Calculations on Zr on Si's site next to interstitial K in α-quartz SiO2 in P3221 (charge 0, spin 1/2, about C1 symmetry, nucleus: O with 1 Si at 1.58 Å, 1 Zr at 2.03 Å and 1 K at 2.65 Å, 2.03 Å from the atom with the most spin) with DD-PBE0 on HSE06 geometries (remark: this charge is never the stable one) yield an a_iso(¹⁷O) of -1.74 MHz, a ¹⁷O anisotropic hfi parameter (A∥ − a)/2 of -3.21 MHz, a ¹⁷O CQ of -2.96 MHz and a Voronoi atomic spin population ρ of 0.050 electrons.
Calculations on one impact of a neutral 35 eV Ar atom on bare amorphous Al2O3 (incident along the normal, aimed at a point 0.1 Å from the highest atom, which is O, on a line that passes 0.10 Å from O at the top and 1.49 Å from Al 0.5 Å below the top, slab at 0 K) with r2SCAN molecular dynamics (remark: the total energy wasn't well conserved; one trajectory, not a mean; a learned potential made the glass) yield a highest recoil energy among the slab's aluminum atoms of 3.38 eV and a highest recoil energy among the slab's oxygen atoms of 18.09 eV.
Calculations on the band of the symmetric C-H stretch of CH3 bonded to C (2 modes per cell) at the reacting site after the step ZnEt2 → ZnEt* + Et* on bare Ru(0001) surface (1.0 nm² per periodic cell) with GGA-PBEsol (remark: the product may have lower forms) yield an average bond length for the stretching mode of 1.106 Å.
Calculations on a free-standing (211) slab of antipolar orthorhombic (Pbca) HfO2 with 5 cation layers (indexing cell 10.0 Å × 5.2 Å × 5.0 Å, O-to-NH substitution density of 4 per 89 Å² per side) with r2SCAN+rVV10 (remark: not checked against measurements; sensitive to the arrangement of H; the k-mesh can miss a band edge) yield an EA (bulk band edge, mean of both faces) of 1.78 eV.
Calculations on the band of the rock of CH3 bonded to Si (mixed with the antisymmetric Si-C stretch of CH3 bonded to Si; the 2nd highest in wavenumber of 3 such; 2 modes per cell) at the reacting site after the step Si-H* + SiMe3(NMe2) → Si-SiMe3* + HNMe2 on Si0.5Ge0.5(100)-(2×1), with one H on each dimer atom (1.2 nm² cell) with r2SCAN+rVV10 (remark: one random arrangement of the alloy; the product may have lower forms) yield a relative contribution of the named vibration to the band of 56 %.
With r2SCAN on HSE06 geometries, we obtain for the point defect Pd_Ga in monoclinic Ga2O3 (charge 0, spin 1/2, on the Ga site with 6 O at a mean 2.00 Å, about C1 symmetry, nucleus: O with 3 Ga at 1.88 to 2.13 Å and 1 Pd at 2.00 Å, 2.0 Å from the atom with the most spin) (remark: the sign means little, as η is near 1) a ¹⁷O CQ of -3.07 MHz.
With GGA-PBEsol, we obtain for Hf_1 on clean AlN(10-10) (remark: the same calculation in r2SCAN+rVV10 missed its lab check on metal adatoms; the adatom is metastable, as it's lower once it enters or rearranges the surface) an energy of adsorption from the free atom (negative for stable adsorption) of -5.270 eV.
With r2SCAN ΔSCF on r2SCAN+rVV10 geometries, we obtain for a surface O atom (bonded to H and 3 Zn; donating an H bond to O; 1.6 Å below the adsorbate-free surface's top heavy atom) beside reacted MoF6 (turned into F6MoO (with O from the slab, on Zn)) on hydroxylated hexagonal (wurtzite) ZnO(10-10) with terminal OH at 3.0, bridging OH at 3.0 and H2O at 3.0 per nm² (adsorbed at an areal density of 0.75/nm²) (remark: its lab check passed, but had no case like this; other products may be lower) a BE(O 1s) relative to E_vac of the surface prior to adsorption (single-line experimental calibration) of 537.12 eV, an O 1s binding energy shift relative to the substrate peak of 2.16 eV, an initial-state contribution to the O 1s core-level shift relative to the substrate peak of 1.23 eV and a core-hole screening contribution to the O 1s BE shift relative to the substrate signal of 0.93 eV.
With PBEsol at r2SCAN's lattice, we obtain for O on C's site next to interstitial H in 3C-SiC in F-43m (3C polytype, charge +1, C2v symmetry, local vibrational mode: the 3rd highest of 3) (remark: may lie within the host's longitudinal optical band) a harmonic frequency calculated in the 90-atom host supercell with one k-point of 986 cm⁻¹.
Calculations on ethanethiol on the clean Au(111) surface (molecular adsorption, coverage 0.86 nm⁻²) with rev-vdW-DF2 (remark: the real surface's reconstruction is left out) yield a shortest S-Au bond length between adsorbate and surface of 2.58 Å.
With PBEsol on r2SCAN geometries, we obtain for an extra Rh atom in amorphous sp²-bonded BN (mean over cells' lowest sites) (remark: not checked against measurements; the glass is a bond-switching model; the guest binds to a flaw of the glass in some cells; inside a band) a (2+/1+) CTL above the VBM of -0.68 eV.
With HSE06-D3(BJ)//r2SCAN+rVV10 with a ωB97M-V cluster correction, we obtain for the reaction AsCl3(g) → AsCl2* + Cl* (dissociative adsorption) at the two atoms of one dimer (bare Ge and bare Ge) on otherwise H-covered Ge(001)-2×1 (2.56 nm² cell) (remark: not checked against measurements) a reactant adsorption energy (negative if bound) of -0.61 eV and a reaction energy from separated reactants to product of -2.68 eV.
Calculations on a Pt atom (bonded to 5 C, and to N of the surface) of intact adsorbed Pt(MeCp)Me3 on clean β-Si3N4(0001) surface (adsorbed at an areal density of 0.67/nm²) with r2SCAN on r2SCAN+rVV10 geometries (remark: the surface is metastable, as it has a lower form; partly dissociated, with a bond stretched by over 18%; at best metastable, as a reacted form is lower) yield a Bader atomic charge q(Pt) in the electronic ground state of 0.59 e, a Bader charge on Pt in the core-hole state, including the charge of the hole of 0.55 e and a Bader electron gain ΔN of the adsorbate in response to core ionization (overestimates the transferred charge) of 0.31.
With r²SCAN, we obtain for vacancy-mediated silver diffusion in RuTi in #221 (substitutional on the Ru site, paired with a Ru vacancy, chemical potentials limited by the elemental phases or spontaneous vacancy formation, competing compounds neglected) (remark: this method missed its lab check; an upper bound; diffusion in real samples may be far faster) a diffusion activation energy at the equilibrium vacancy concentration under Ru-rich conditions of 6.78 eV and a diffusion activation energy at the equilibrium vacancy concentration under Ti-rich conditions of 5.09 eV.
Calculations on Ti substituting for W at the coincidence interface of tetragonal WSi2(110) with N-terminated TiN(111) (one solute atom per 0.71 nm², matched at 4:9 surface cells, rotated by 0.2°, TiN strained by 1.2% and 0.4%) with r²SCAN (remark: this method missed its lab check; an idealized interface, with no sites tried inside the TiN; the fracture surfaces are metastable) yield a Rice-Wang strengthening energy per solute atom (positive = strengthening, negative = embrittling), solute remaining on the WSi2 surface of 0.99 eV and a solute effect on work of separation, ΔW_sep per unit area, solute on the WSi2 cleavage surface of 0.22 J m⁻².
Calculations on the gas-phase ligand exchange WH(O)F3 + AlH3 → WH2(O)F2 + AlH2F with CCSD(T)//ωB97X-D3(BJ) (ωB97X-V for some structures) (remark: not checked against measurements; the saddle lies below the separated products; its basis overbinds saddles with such heavy atoms, so the barrier is probably too low) yield a ΔH‡(298 K) relative to separated reactants on the singlet surface of -79.8 kJ/mol.